Calculated properties

compound, symmetry, system, theory, result
paramelaconite (Cu4O3), -, "As_O (site 1 of 2), 1 in 12", PBEsol+DMFT, maximum long-time d-shell magnetic moment in the paramagnetic phase 0.777 μB; max. d-shell μ_inst 0.946 μB
Ga2Te5, I4/m, "Cr_Te (4-fold site), 1 in 20", PBEsol+DMFT, maximum long-time d-shell magnetic moment in the paramagnetic phase 4.294 μB; max. d-shell μ_inst 4.368 μB
A15 V3Au, -, "Fe_Au, 1 in 8", PBEsol+DMFT, maximum long-time d-shell magnetic moment in the paramagnetic phase 0.545 μB; max. d-shell μ_inst 2.002 μB
ScFeC2, P4/nmm, "(100)-oriented surface, 5.0 Å film", PBEsol+DMFT, maximum long-time d-shell magnetic moment in the paramagnetic phase 2.274 μB; max. d-shell μ_inst 2.583 μB
ordered Zr0.5Ti0.5N, P-3m1, "neutral V_Ti, 32-atom cell", PBEsol+DMFT, maximum long-time d-shell magnetic moment in the paramagnetic phase 0.103 μB; max. d-shell μ_inst 1.388 μB
ScNiLiAl, Imm2, -, PBEsol+DMFT, maximum long-time d-shell magnetic moment in the paramagnetic phase 0.092 μB; max. d-shell μ_inst 1.012 μB; QP mass enhancement 1.102
Ag3Mn3VSe8, R-3m, -, PBEsol+DMFT, maximum long-time d-shell magnetic moment in the paramagnetic phase 3.933 μB; max. d-shell μ_inst 4.054 μB
Ni2GeO4, I41/amd, "In substituting for Ge, 1 in 4", PBEsol+DMFT, maximum long-time d-shell magnetic moment in the paramagnetic phase 1.858 μB; max. d-shell μ_inst 1.901 μB